First-principles data

Ge2S2SeTe (P3m1) | rVV10 | elastic constant C33 40.64 GPa | elastic constant C44 5.96 GPa | isotropic Poisson ratio (VRH) 0.360
PbCa₂SrTe₄ (P2/m) | PET-MAD-S 1.6 (machine-learned potential) | Hill shear modulus 23.55 GPa | E_VRH 58.93 GPa | isotropic Poisson ratio (VRH) 0.251 | speed of sound (longitudinal, polycrystalline) 3.637 km s⁻¹ | isotropic aggregate VS 2.096 km s⁻¹ | ΘD (elastic) 213.3 K
rock-salt cadmium selenide | PET-MAD-S 1.6 (machine-learned potential) (remark: without LO-TO splitting) | highest-frequency Γ mode without LO–TO splitting 96 cm-1 [measured: CdSe (P63mc): zone-centre TO phonon 5.13 THz]
InSc₂Y₃N₆ (P4/mmm) | DFT-PBEsol | V/N 13.1 Å³ per atom
Sn₅S₂SeTe₂ (C2/m) | WC (remark: doubtful: it includes the strain energy of another functional's geometry) | formation energy -0.41 eV/atom
AlZr₂ (I4/mcm) | PET-MAD-S 1.6 (machine-learned potential) (remark: without LO-TO splitting) | highest-frequency Γ mode without LO–TO splitting 331 cm-1
MoTiNb₂ (Cmm2) | optB88-vdW | calculated VBM–CBM gap 0.00 eV
Sn₄Si₃C (P3m1), +1.5% (0001) biaxial strain | MACE-MPA-0 (machine-learned potential) | V/N 25.2 Å³ per atom
Ag₂SrBaSb₂ (P3̄m1) | DFT-PBEsol | calculated VBM–CBM gap 0.00 eV
NiSrH₆ (R3̄m) | MACE-MPA-0 (machine-learned potential) | elastic constant C44 24.23 GPa | isotropic Poisson ratio (VRH) 0.269 | speed of sound (longitudinal, polycrystalline) 4.816 km s⁻¹ | isotropic aggregate VS 2.708 km s⁻¹ | ΘD (elastic) 422.6 K
NbTiSi₂As₂ (P4mm) | DFT (r2SCAN) | lowest q = 0 optical phonon frequency ν_opt (minus sign if imaginary) 115.8 cm-1
BiInSb2S6 (Imm2) | DFT-PBEsol (remark: without LO-TO splitting) | highest-frequency Γ mode without LO–TO splitting 256 cm-1
MnAu5 (P-62m) | MS2 | net magnetization 0.74 μ_B/atom
CoMnCrSi (F4̄3m) | hybrid DFT (HSE06) (remark: doubtful) | calculated VBM–CBM gap 0.00 eV
Al₃NiTa₂ (R3̄m) | WC | calculated VBM–CBM gap 0.00 eV
ReRh2 (Immm) | DFT (r2SCAN) | V/N 13.9 Å³ per atom
In6PAs4Sb (P3m1) | DFT-PBEsol | formation energy -0.15 eV/atom
V2MoCo9 (P-3m1) | DFT (LDA) (remark: doubtful: it includes the strain energy of another functional's geometry) | energy relative to the composition-weighted average of VCo₃ and MoCo₃ in their Pm3̄m forms -2.191 meV per atom
YFrSe₂ (R3̄m), -1.6% [112̄0] uniaxial strain | PET-MAD-S 1.6 (machine-learned potential) (remark: without LO-TO splitting) | highest-frequency Γ mode without LO–TO splitting 192 cm-1
AgLiPd₆Pt₄ (I4/mmm) | r2SCAN+rVV10 | calculated VBM–CBM gap 0.00 eV
AlWTi₂ (P4/mmm) | LDA (VWN) | average DOS within approximately ±0.4 eV of the Fermi level 0.687 states/eV per atom
Cs₂Sr₂PBi (P4mm), -1.5% (100) biaxial strain | DFT-PBEsol (remark: doubtful) | direction-averaged optical dielectric constant 6.751 | directionally averaged long-wavelength refractive index 2.598
ZnHg₃CdS₅ (R3m), under 2 GPa | r2SCAN+D3(BJ) | V/N 23.5 Å³ per atom
RuScP (P6̄2m) | DFT-PBEsol | V/N 14.6 Å³ per atom
MgCdSeS (P1) | DFT (LDA) | V/N 23.9 Å³ per atom
Al₃IrLa (I4mm), at the lattice parameters of LaIrGa₃ | DFT (r2SCAN) | lowest q = 0 optical phonon frequency ν_opt (minus sign if imaginary) 70.96 cm-1
Al₄N₃P (P3m1), under 9 GPa | OFR2 | V/N 11.9 Å³ per atom
InScS₂ (R3m) | SG4 | elastic constant C44 25.12 GPa | isotropic Poisson ratio (VRH) 0.255 | speed of sound (longitudinal, polycrystalline) 4.617 km s⁻¹ | isotropic aggregate VS 2.647 km s⁻¹ | ΘD (elastic) 315.6 K
AuPd (Pmma) | DFT (r2SCAN) | average DOS within approximately ±0.2 eV of the Fermi level 0.630 states/eV per atom | average vF 4.285 10⁵ m/s | Hill shear modulus 42.26 GPa | E_VRH 117.0 GPa | isotropic Poisson ratio (VRH) 0.384 | speed of sound (longitudinal, polycrystalline) 3.809 km s⁻¹
Ni₅Si (Cmmm) | DFT-PBEsol | bulk modulus B0 237 GPa
PtNiTa₃ (Fmm2) | optB86b-vdW | calculated VBM–CBM gap 0.00 eV
LaAuSn (P63mc), +1% biaxial strain in the (0001) plane | DFT-PBEsol (remark: doubtful: the average over energy may be far from the value at the Fermi level itself, and can even change the other way) | average DOS within approximately ±0.2 eV of the Fermi level 0.216 states/eV per atom